Simulation summary

Calculations on Sr2PbSnO6 in P21/c (at 12 GPa) with MACE-MPA-0 (machine-learned potential) yield a lowest zone-centre optic mode frequency (negative when imaginary) of 78.76 cm-1. With GGA-PBEsol, we obtain for Ir3Ni3Ge2Si in P-62m a K0 of 244 GPa.